At the r²SCAN+rVV10 level, the etch step (*Si)SiHCl2 + HF(g) + H2O(g) → *SiH + H2O(g) + SiHCl2F(g) (HF breaking the last Si-Si back bond, with H2O as the proton's relay) on H-Si(111) surface with each top Si atom singly terminated (1.15 nm² cell) (remark: not checked against measurements) shows a total adsorption energy of the two co-adsorbed reactants (negative for exothermic adsorption) of -0.83 eV, a relative energy of the separated products (separated reactants = 0) of -1.13 eV, an E(adsorbed products) − E(separated reactants) of -1.61 eV and a combined desorption energy of the two volatile products of 0.47 eV.

At the rev-vdW-DF2//r²SCAN+rVV10 level, the etch step (*O)Si(CH3)3 + HF(g) + HF(g) → *OH + HF(g) + SiF(CH3)3(g) (HF breaking the last Si-O back bond, with a second HF as the proton's relay) on tetragonal α-cristobalite SiO2(101) slab covered by 2.4 OSi(CH3)3 and 2.4 OH per nm² (1.63 nm² cell) (remark: not checked against measurements) shows a total adsorption energy of both molecules before reaction, negative if bound of -1.26 eV, a ΔE_r from isolated reactants to desorbed products of -0.54 eV, a reaction energy to the adsorbed products, referenced to the separated reactants, excluding desorption of -1.29 eV and a desorption energy (E_des) of both product molecules of 0.75 eV.